| Compound | Space group | Case | Theory | Result |
|---|---|---|---|---|
| Ru2ZrSi | Fm-3m, cubic | holes | HSE06 + SOC | (S²σ/τ)_max at T = 300 K subject to abs(S) ≥ 100 μV/K 4.0 ×10¹⁰ W/(m K² s) |
| Ag2SiS3 | P21/c, monoclinic | electron transport | r2SCAN + SOC | (S²σ/τ)_max at T = 900 K subject to abs(S) ≥ 100 μV/K 10 ×10¹⁰ W/(m K² s) |
| K2NaAlP2 | Ibam, orthorhombic | electron transport | HSE06 + SOC | maximum power factor divided by relaxation time at 300 K 7.5 ×10¹⁰ W/(m K² s); maximum power factor divided by relaxation time at 600 K 23 ×10¹⁰ W/(m K² s); maximum power factor divided by relaxation time at 900 K 40 ×10¹⁰ W/(m K² s) |
| InAlSeS2 | Cmc21, orthorhombic | electron transport | HSE06 + SOC | (S²σ/τ)_max at T = 300 K subject to abs(S) ≥ 100 μV/K 2.0 ×10¹⁰ W/(m K² s); (S²σ/τ)_max at T = 600 K subject to abs(S) ≥ 100 μV/K 7.1 ×10¹⁰ W/(m K² s) |
| Pb2CdO2Cl2 | C2/m, monoclinic | holes | r2SCAN + SOC | (S²σ/τ)_max at T = 300 K subject to abs(S) ≥ 100 μV/K 5.2 ×10¹⁰ W/(m K² s) |
| stannite Cu2CdGeTe4 | - | holes | HSE06 + SOC | maximum power factor divided by relaxation time at 300 K 4.8 ×10¹⁰ W/(m K² s); maximum power factor divided by relaxation time at 600 K 15 ×10¹⁰ W/(m K² s); maximum power factor divided by relaxation time at 900 K 30 ×10¹⁰ W/(m K² s) |
| BiAlO3 | Pmc21, orthorhombic | holes | HSE06 + SOC | (S²σ/τ)_max at T = 300 K subject to abs(S) ≥ 100 μV/K 3.4 ×10¹⁰ W/(m K² s) |
| CsNa2Cl3·2H2O | C2/c, monoclinic | electron transport | r2SCAN + SOC | maximum power factor divided by relaxation time at 300 K 2.7 ×10¹⁰ W/(m K² s); maximum power factor divided by relaxation time at 600 K 7.5 ×10¹⁰ W/(m K² s); maximum power factor divided by relaxation time at 900 K 14 ×10¹⁰ W/(m K² s) |